Computed values

We ran r2SCAN on the nickel boride Ni₅B₃ (C2/c, No. 15) and found that its net magnetization is 0.00 μB per atom. We ran r2SCAN on intermetallic TaV₂In (P6₃/mmc, No. 194) and found that its volume per atom is 17.8 Å3/atom. We ran r²SCAN+rVV10 on the nickel cobalt molybdenum sulfide NiCoMoS₄ (P1, No. 1) and found that its highest magnetic moment on any atom is 1.76 μB, its volume magnetization μ_0M is 0.03 T and its magnitude of the spin polarization at the Fermi level is 3 %. We ran r²SCAN+rVV10 on MgNiFeSnSe4 (P21/m) and found that its ΔE_f is -0.62 eV atom⁻¹.